DFT results

[r2SCAN on HSE06 geometries] zinc-blende gallium monoarsenide, missing Ga atom neighboring Si replacing As, charge state -1, total spin 1/2, point group approx. Cs (remark: this charge is never the stable one): N↑ − N↓ summed over all As atoms = 0.85 electrons, N↑ − N↓ summed over all Ga atoms = 0.15 electrons, N↑ − N↓ summed over all Si atoms = 0.00 electrons